Simulation summary

Q: What does r2SCAN+D3(BJ) give for BiSbSTe₂ (R3m)?
A: The calculated minimum vertical band gap is 0.541 eV.

Q: What does RPBE give for In2PBr (Pmn21)?
A: The calculated minimum vertical band gap is 1.258 eV.